compound & case & method & average length of the bonds formed by Zn within a ferroelectric domain [Å] & average length of the bonds formed by Zn at the domain boundary [Å] & mean bond length about Zn atoms at the energy maximum along the wall-migration path [Å] \\
\hline
the 180° domain wall on (11-20) in wurtzite ZnO & the armchair inversion boundary, at +5% biaxial strain across the polar axis & r²SCAN+rVV10 & 2.003 & 2.007 & 2.018 \\